Computed values

With DFT-HSE06, we obtain for SrYbSi4N7 (P63mc) a computed direct band gap of 3.67 eV.
Calculations on monoclinic La$_{5}$Ti$_{2}$O$_{12}$ (#12) with DFT-r2SCAN yield an elastic modulus c$_{44}$ of 39.9 GPa, an elastic modulus c$_{55}$ of 53.8 GPa, an elastic modulus c$_{66}$ of 51.4 GPa, an elastic modulus c$_{15}$ of 6.9 GPa, an elastic modulus c$_{25}$ of 7.1 GPa and an elastic modulus c$_{35}$ of 3.6 GPa.
Calculations on Ti4Se5S (C2/m) with DFT-r2SCAN yield a real dielectric function ε$_{1}$(633 nm) of -0.56 and an ε$_{2}$ at 633 nm of 13.
With DFT-r2SCAN, we obtain for trigonal MgPd$_{6}$Cu$_{2}$ (#164) a ⟨q$_{Bader}$⟩(Mg) of 1.60 e, a ⟨q$_{Bader}$⟩(Pd) of -0.33 e and a ⟨q$_{Bader}$⟩(Cu) of 0.19 e.
Calculations on tetragonal AcTl$_{2}$O (#129) with r²SCAN+rVV10 yield an Im ε$_{inter}$ at ħω = 3 eV of 14 and an Im ε$_{inter}$ at ħω = 5 eV of 3.2.
Calculations on Ca5Sn2Bi2 (Cmce) with r²SCAN+rVV10 yield an atomic volume of 31.5 Å³ per atom.
With DFT-r2SCAN, we obtain for tolovkite (IrSbS) (#198) an E$_{f}$ of -0.59 eV atom⁻¹.
With DFT-r2SCAN, we obtain for orthorhombic MnRuAs$_{2}$ (#31) an electric field gradient V$_{zz}$ at Mn of -3.01 ×10²¹ V/m², an EFG asymmetry (Mn) of 0.68, an unsigned quadrupole coupling constant (QCC) of Mn of 24.0 MHz, a highest Mn NQR frequency of 6.70 MHz, an electric field gradient V$_{zz}$ at Ru of 1.88 ×10²¹ V/m² and an EFG asymmetry (Ru) of 0.61.